DFT results

When the (-111) surface of monoclinic (P21/c) Hf0.5Zr0.5O2 (with water at a chemical potential of -1.5 eV from a free molecule's energy at 0 K, lowest termination found) is calculated with r2SCAN+rVV10 (remark: not checked against measurements), the water coverage is 2.3 H2O per nm².
We ran r2SCAN+rVV10 on the (111) crystal face of the monoclinic P21/c polymorph of HfO2 (with water at a chemical potential of -1.0 eV from a free molecule's energy at 0 K, lowest termination found) (remark: not checked against measurements) and found that its water coverage is 6.2 H2O per nm².
We ran r2SCAN+rVV10 on the (-101) crystal face of the monoclinic P21/c polymorph of ZrO2 (with water at a chemical potential of -1.0 eV from a free molecule's energy at 0 K, lowest termination found) (remark: not checked against measurements) and found that its water coverage is 8.5 H2O per nm².
When the (110) surface of zinc blende (F-43m) AlN (with water at a chemical potential of -1.0 eV from a free molecule's energy at 0 K, lowest termination found) is calculated with r2SCAN+rVV10 (remark: not checked against measurements), the water coverage is 9.3 H2O per nm².
We ran r2SCAN+rVV10 on the (100) surface of rock salt (Fm-3m) MgO (with water at a chemical potential of -1.0 eV from a free molecule's energy at 0 K, lowest termination found) (remark: not checked against measurements) and found that its water coverage is 14.3 H2O per nm².